Simulation summary

At the PBE0-D3(BJ)//ωB97X-D3(BJ) level, the reactant complex of the gas-phase oxidative addition Mo(CH2CHCHCH2)2 + HCl → MoH(CH2CHCHCH2)2Cl (triplet) (remark: not checked against measurements) shows an enthalpy at 298 K with respect to the infinitely separated reactants of -11.5 kJ/mol.
According to ωB97M-V//ωB97X-D3(BJ), an intermediate of the gas-phase ligand exchange GaH(C2H5)2 + BH3 → GaH2(C2H5) + BH2CH2CH3 (singlet, with both the old and the new bonds) (remark: not checked against measurements) has an enthalpy at 298 K with respect to the infinitely separated reactants of -113.0 kJ/mol.
At the r2SCAN-D4//ωB97X-D3(BJ) level, the reactant complex of the gas-phase protolysis Ti(N(CH3)2)2Cl2 + CH3OH → Ti(N(CH3)2)(CH3O)Cl2 + HN(CH3)2 (calculated as a singlet) (remark: not checked against measurements) shows an enthalpy at 298 K with respect to the infinitely separated reactants of -39.1 kJ/mol.
According to r2SCAN-D4//ωB97X-D3(BJ), an intermediate in the insertion channel leading to MoO2(GeH2Cl)Cl in the gas-phase MoO2Cl2 + GeH2 reaction (singlet state, old and new bonds both present) (remark: not checked against measurements) has an enthalpy at 298 K with respect to the infinitely separated reactants of -137.2 kJ/mol.
According to r2SCAN-D4//ωB97X-D3(BJ), the product complex of the gas-phase protolysis MnCp2 + PH3 → Mn(PH2)Cp + CpH (sextet) (remark: not checked against measurements; a ground state's spin is unsure) has an enthalpy at 298 K with respect to the infinitely separated reactants of 35.1 kJ/mol.
At the r2SCAN-D4//ωB97X-D3(BJ) level, the reactant complex of the gas-phase ligand exchange Ni(CH2CHCH2)Cp + In(CH3)3 → Ni(CH3)Cp + In(CH2CHCH2)(CH3)2 (calculated as a singlet) (remark: not checked against measurements) shows an enthalpy at 298 K with respect to the infinitely separated reactants of -30.6 kJ/mol.
At the PW6B95-D3(BJ)//ωB97X-D3(BJ) level, the reactant-side complex (gas-phase insertion, SnCl2 + SiF2 → Sn(SiClF2)Cl) (calculated as a singlet) (remark: not checked against measurements) shows an enthalpy at 298 K with respect to the infinitely separated reactants of -48.7 kJ/mol.
According to PBE0-D3(BJ)//ωB97X-D3(BJ), the reactant complex of the gas-phase oxidative addition Rh(C2H4)(acac) + CH4 → RhH(C2H4)(acac)(CH3) (singlet; acac: acetylacetonate) (remark: not checked against measurements) has an enthalpy at 298 K with respect to the infinitely separated reactants of -52.0 kJ/mol.
At the PW6B95-D3(BJ)//ωB97X-D3(BJ) level, the pre-reaction complex of the gas-phase protolysis RuCl4 + (CH3)2NNH2 → Ru(CH3N(CH3)NH)Cl3 + HCl (calculated as a singlet) (remark: not checked against measurements; a ground state's spin is unsure) shows an enthalpy at 298 K with respect to the infinitely separated reactants of -112.1 kJ/mol.
According to r2SCAN-D4//ωB97X-D3(BJ), the product complex of the gas-phase ligand exchange Sb(N(CH3)2)3 + AlCl3 → Sb(N(CH3)2)2Cl + Al(N(CH3)2)Cl2 (calculated as a singlet) (remark: not checked against measurements) has an enthalpy at 298 K with respect to the infinitely separated reactants of -202.0 kJ/mol.
At the r2SCAN-D4//ωB97X-D3(BJ) level, the reactant complex of the gas-phase oxidative addition Ir(MeCp) + H2S → IrH(MeCp)(SH) (on the triplet surface) (remark: not checked against measurements; strong spin-orbit coupling is left out) shows an enthalpy at 298 K with respect to the infinitely separated reactants of -173.4 kJ/mol.
According to PW6B95-D3(BJ)//ωB97X-D3(BJ), the reactant complex of the gas-phase protolysis Ru(CH3)Cp(CO)2 + HCOOH → Ru(HCOO)(CH3)(CO)2 + CpH (calculated as a singlet) (remark: not checked against measurements) has an enthalpy at 298 K with respect to the infinitely separated reactants of -21.5 kJ/mol.